Calculated properties

Calculations on Mn3Fe4Pt6Al7 [P4mm] with DFT (r2SCAN) yield a net magnetization of 0.22 μB/atom.

Calculations on Rb2ZnCrF6 [P4/mbm, no. 127] with r2SCAN+U (remark: the magnetic order is undecided) yield a net magnetization of 0.40 μB/atom.

Calculations on MnRuBr6 [P-31m, no. 162] with r2SCAN+U yield a net magnetization of 0.38 μB/atom.

Calculations on CoBe3 [I4/mmm, no. 139] with DFT (r2SCAN) yield a net magnetization of 0.25 μB/atom.

With DFT-PBE, we obtain for Mg2BiI [I-42d, no. 122] a net magnetization of 0.00 μB/atom.

Calculations on Gd2Fe6Be11 [R-3m, no. 166] with DFT (r2SCAN) yield a net magnetization of 0.10 μB/atom.

Calculations on AuTeS [P-1, no. 2] with r2SCAN+D4 yield a net magnetization of 0.00 μB/atom.

Calculations on CsKO [P4/nmm, no. 129] with DFT (r2SCAN) yield a net magnetization of 0.00 μB/atom.

With r2SCAN+U, we obtain for NiCr(BO3)2 [P1, no. 1] a net magnetization of 0.00 μB/atom.

With DFT-PBE, we obtain for Na5LiAs2 [Pmmn, no. 59] a net magnetization of 0.00 μB/atom.

Calculations on Zr2Cd [I4/mmm] with DFT (r2SCAN) yield a net magnetization of 0.00 μB/atom.

Calculations on V5Pd [F-43m] with DFT-PBE yield a net magnetization of 0.29 μB/atom.